First-principles data

formula & case & functional & result \\
\hline
CH2C(CH)CH2 adsorbed on Al-terminated NiAl(100) & - & rev-vdW-DF2 & Bader charge on the adsorbate (net) -2.17 e; work function change upon adsorption at one adsorbate per 1.0 nm² -0.23 eV; highest unscaled harmonic adsorbate frequency ω$_{max}$ 3063 1/cm \\
CH$_2$CO adsorbed on the Si-terminated (011) surface of MnP-type RhSi (axes b < a < c) with 15.2 Si per nm² adsorbed beforehand & 1.58 nm² surface supercell & rev-vdW-DF2 & Bader charge on the adsorbate (net) -1.47 e; adsorption-induced work function shift Δφ 0.00 eV; highest unscaled harmonic adsorbate frequency ω$_{max}$ 3139 1/cm \\
Al(iPr-amd)(C2H5) adsorbed on Al/Cu-terminated η2-CuAl(001) (axes b < c < a) & iPr-amd: N,N'-diisopropylacetamidinate & rev-vdW-DF2 & Bader charge on the adsorbate (net) -1.04 e; work function change upon adsorption at one adsorbate per 1.48 nm² -0.62 eV; highest unscaled harmonic adsorbate frequency ω$_{max}$ 3043 1/cm \\
H adsorbed as a single atom on Rh(111) carrying 2.5 C5H4CH3 fragments/nm² & 1.57 nm² surface supercell & rev-vdW-DF2 & Bader charge on the adsorbate (net) -0.18 e; adsorption-induced work function shift Δφ 0.01 eV; highest unscaled harmonic adsorbate frequency ω$_{max}$ 1161 1/cm \\
H$_2$O on Me-amd-precovered Ru(0001) (3.1 Me-amd/nm²) & 1.59 nm² cell, Me-amd: N,N'-dimethylacetamidinate & rev-vdW-DF2 & Bader charge on the adsorbate (net) -0.04 e; adsorption-induced work function shift Δφ -0.02 eV; highest unscaled harmonic adsorbate frequency ω$_{max}$ 3244 1/cm \\
adsorbed H$_2$O$_2$ on the iridium (111) surface already bearing 1.9 methylcyclopentadienyl groups per square nanometer & 1.61 nm² surface supercell & rev-vdW-DF2 & Bader charge on the adsorbate (net) -0.08 e; adsorption-induced work function shift Δφ 0.13 eV; highest unscaled harmonic adsorbate frequency ω$_{max}$ 3312 1/cm \\
H$_2$(ads) on (Al,Sc)-terminated Al$_3$Sc(111) with Cl preadsorbed at 8.6 nm⁻² & 1.16 nm² surface supercell & rev-vdW-DF2 & Bader charge on the adsorbate (net) 0.00 e; adsorption-induced work function shift Δφ 0.00 eV; highest unscaled harmonic adsorbate frequency ω$_{max}$ 4288 1/cm \\
NH$_2$ on the (321) surface of molybdenum precovered with 6.3 iodine atoms per nm² & 1.11 nm² surface supercell & rev-vdW-DF2 & Bader charge on the adsorbate (net) -0.46 e; adsorption-induced work function shift Δφ -0.10 eV; highest unscaled harmonic adsorbate frequency ω$_{max}$ 3415 1/cm \\